Simulation summary

| crystal | case | method | remark | apparent activation energy of Ar permeation per atom, gas-phase reference [eV] |
|---|---|---|---|---|
| added argon atom in amorphous Ru$_{50}$Ta$_{50}$ | in one cell, at the highest saddle of the easiest endless path, with nearby atoms Ta 2.51, Ta 2.60, Ru 2.66, Ta 2.80, Ru 2.93, Ta 3.19 Å away, without zero-point energy | r²SCAN | not checked against measurements; for H in metallic glasses such barriers are mostly above the measured ones; a learned potential made the glass | 9.23 |